Simulation summary

[RPBE] H2 adsorbed on bare C54-TiSi2(001), coverage 0.64 per nm², intact (remark: the thin slab distorts; the surface is metastable, as it has a lower form): d_min(H_ads-Ti_surf) = 2.09 Å
[r2SCAN+rVV10] SiH3(NMe2) adsorbed on chlorinated rutile TiO2(110), with 2.6 terminal Cl and 2.6 bridging Cl per nm², molecularly adsorbed at 0.87 per nm² (remark: at best metastable, as a reacted form is lower in r2SCAN+rVV10): d_min(H_ads-Ti_surf) = 2.02 Å, largest change in Si-H bond length on adsorption = 0.051 Å, largest change in Si-N bond length on adsorption = -0.027 Å
[rev-vdW-DF2] atomic H adsorbed on the clean TiN(100) surface, 0.86 adsorbates per nm²: d_min(H_ads-Ti_surf) = 1.77 Å